Simulation summary

LDA on r2SCAN+rVV10 geometries predicts that the 180° DW on (31-40) in wurtzite-type BN (an IDB* with a kink every 3½ cells, whose step moves those kinks, at -4% biaxial strain across the polar axis) (remark: not checked against measurements; the path didn't fully converge) has a Peierls energy barrier for one-step translation of the whole domain wall of 538.6 mJ/m².
HSE06 on r2SCAN+rVV10 geometries predicts that the 180° polarization domain wall on the (100) plane of orthorhombic HfO2 (space group No. 29, Pca2_1) (with the tetragonal pattern kept and the polar layers shifted by half a cell, at -3% biaxial strain across the polar axis) (remark: not checked against measurements; no true barrier, as the top lies below an end in this method) has a barrier for rigid one-step wall motion, O staying in its cation tetrahedron of -0.1 mJ/m².
DFT-r2SCAN predicts that the 180° DW on (110) in tetragonal KNbO3 (at -3% biaxial strain across the polar axis) (remark: not checked against measurements; the path didn't fully converge) has a Peierls energy barrier for one-step translation of the whole domain wall of 387.5 mJ/m².
DFT-r2SCAN predicts that the 180° domain wall on (100) in tetragonal BaTiO3 (at -1.5% biaxial strain across the polar axis) (remark: not checked against measurements; the path didn't fully converge) has a Peierls energy barrier for one-step translation of the whole domain wall of 126.3 mJ/m².